Simulation summary

Y-Pt-Au-In compound Y<sub>3</sub>PtAu<sub>2</sub>In<sub>3</sub> in P-62m, (10-10) face, 6.6 Å film; GGA-PBEsol; γ<sub>surf</sub> 1.47 J m-2
Ga<sub>7</sub>P<sub>3</sub>Sb<sub>4</sub> in Cm, B on the Ga site (B<sub>Ga</sub>) (site 1 of 7), 1 in 21; r²SCAN+D3(BJ)-ATM (remark: doubtful: it includes the strain energy of another functional's geometry); ΔE<sub>sub</sub> 1.13 eV
Hf-Cr-Mn compound Hf<sub>2</sub>CrMn<sub>3</sub> in R-3m; PBEsol+DMFT; largest paramagnetic-state d-shell local moment at long times 0.671 Bohr magnetons; largest instantaneous d-electron local moment 2.126 Bohr magnetons; quasiparticle mass enhancement 1/Z 1.633
Ca₃TlN in Pm-3m, sodium at the calcium position, 1 in 24; HSE (remark: doubtful); DOS within ~0.4 eV of E<sub>F</sub> 0.522 states/eV per atom